N-vacancy defect near the interface of pseudomorphically strained Al0.25Ga0.75N on GaN(0001), 6.2 Å into GaN from interface 2, N-face GaN (000-1) / Al0.25Ga0.75N, 4-fold Ga coordination by TASK (remark: one site in one model; the same calculation in HSE06 missed its lab check) → effective correlation energy U_eff at charge state +2 -0.18 eV, effective correlation energy U_eff at charge state +1 2.81 eV, effective correlation energy U_eff at charge state 0 0.03 eV
one Rh atom on free-standing monolayer 1H-MoSe2 with one Se vacancy in the upper face, at the transition state for passing through by r2SCAN+rVV10 → out-of-plane position relative to the sheet center plane -1.09 Å, Rh Bader charge -0.24 e, Hirshfeld spin population of Rh, N↑ − N↓ 0.17 μ_B, total magnetic moment 1 μ_B, minimum Rh–Mo distance 2.21 Å, minimum Rh–Se distance 2.33 Å
SiGe (F-43m) with Tl on 3.12% of the Si sites (7.3×10²⁰ cm⁻³), ordered alloy, periodic array of neutral dopants, at the undoped r2SCAN lattice, no spin-orbit coupling by TASK on r2SCAN geometries (remark: the same calculation in HSE06 missed its lab check) → optical effective mass of the undoped host at the same hole concentration in the rigid-band approximation 0.293 m_e, rigid-band unscreened plasma energy of the pristine host at equal hole density 1.86 eV
gaseous Rh(acac)(C2H4)2, name: (acetylacetonato)bis(ethylene)rhodium by ωB97X-D3(BJ) → energy of zero-point vibrations 6.109 eV
HfCp(NMe2)3 adsorbed on bare Ge(100), with buckled dimers (p(2×2)), coverage 0.78 per nm², intact by rev-vdW-DF2//r2SCAN+rVV10 (remark: the same calculation in r2SCAN+rVV10 missed its lab check; partly dissociated, with a bond stretched by over 18%) → E_ads (negative for stable adsorption) -1.40 eV
Me-amd* + N2H4* → HMe-amd* + NH2NH* on the Ru(10-15) surface, HMe-amd: N,N'-dimethylacetamidine, Me-amd: N,N'-dimethylacetamidinate by optB88-vdW//rev-vdW-DF2 (remark: not checked against measurements) → reaction energy at infinite separation of the adsorbed species -0.07 eV
gaseous TiF3⁻, singlet, anion of: titanium trifluoride by PBE0-D3(BJ)//ωB97X-D3(BJ) → electronic energy of the triplet state with respect to the singlet state -0.01 eV
bare Si(100) p(2×2) surface with tilted dimers, C atom (bonded to 2 H and C, and to Si of the surface; one of 2 alike) of intact adsorbed C2H4, 0.85 nm⁻² coverage by r2SCAN+rVV10 → interatomic distance between bonded C and H atoms 1.09 Å, C–C bond length 1.56 Å, adsorbate–surface C–Si bond length 1.94 Å, vertical position with respect to the top non-H surface atom prior to adsorption 1.5 Å